formula  symmetry  case  theory  result
Be1 Nb1 Si1  P6<sub>3</sub>/mmc  spin-orbit: if heavy  r2SCAN  r2SCAN resistivity of a square wire of width 8 nm at 300 K, including any spin-orbit correction 21.6 micro-ohm cm
Ru3 Sc1 Ti2  P4/mmm  spin-orbit: if heavy  r2SCAN  r2SCAN resistivity of a square wire of width 8 nm at 300 K, including any spin-orbit correction 18.5 micro-ohm cm
Ga2 Nb3  P4/mbm  spin-orbit: if heavy  r2SCAN  r2SCAN resistivity of a square wire of width 8 nm at 300 K, including any spin-orbit correction 24.0 micro-ohm cm
Be1 Ge1 Ti1  P6<sub>3</sub>/mmc  spin-orbit: if heavy  r2SCAN  r2SCAN resistivity of a square wire of width 8 nm at 300 K, including any spin-orbit correction 45.2 micro-ohm cm
LiRu9Pd2  P-6m2  spin-orbit: if heavy  r2SCAN  r2SCAN resistivity of a square wire of width 8 nm at 300 K, including any spin-orbit correction 13.8 micro-ohm cm
Ti<sub>2</sub>GaN MAX phase  -  spin-orbit: if heavy  r2SCAN  r2SCAN resistivity of a square wire of width 8 nm at 300 K, including any spin-orbit correction 33.6 micro-ohm cm
In3 Se2  R-3m  -  r2SCAN  r2SCAN resistivity of a square wire of width 8 nm at 300 K, including any spin-orbit correction 71.4 micro-ohm cm; Drude transport lifetime τ<sub>tr</sub> at T = 300 K 8.8 fs; Ziman resistivity ρ<sub>e</sub>-ph at T = 77 K (r²SCAN plus SOC correction, if any) 8.97 micro-ohm cm; ħω_p (r²SCAN) 3.62 eV; temperature coefficient of the phonon-limited resistivity at 300 K (r2SCAN, with any spin-orbit correction) 0.343 % per K; resistivity anisotropy ρ<sub>max</sub>/ρ<sub>min</sub> (r2SCAN, with any spin-orbit correction) 1.08
Mo1 Si4 Ti1  F222  spin-orbit: if heavy  r2SCAN  r2SCAN resistivity of a square wire of width 8 nm at 300 K, including any spin-orbit correction 41.6 micro-ohm cm